Computed values

r2SCAN+rVV10//rev-vdW-DF2 run on TiZn₁₆ (No. 63) (remark: not checked against measurements) finished: formation energy from the elements = -0.1 eV atom⁻¹
RPBE//rev-vdW-DF2 run on θ-CuAl2 (I4/mcm) finished: formation energy from the elements = -0.2 eV atom⁻¹; vs experiment: formation enthalpy -9.75 kcal/mol (298 K)